First-principles data

Task: estimate the r2SCAN result for diffusion of the Co vacancy along the Σ11 (113)[1-10] symmetric tilt grain boundary in fluorite CoSi2 (remark: not checked against measurements).
Answer: defect segregation energy with respect to bulk CoSi2 (negative = bound) -1.74 eV